| Crystal | Space group | Functional | Lattice constant a [Å] | Lattice constant b [Å] | Lattice constant c [Å] | Density [g/cm³] | Mean distance to the nearest neighbour [Å] |
|---|---|---|---|---|---|---|---|
| orthorhombic Au3Ga3Sb2 | Pmm2 | PBE | 4.620 | 8.145 | 5.024 | 9.167 | 2.634 |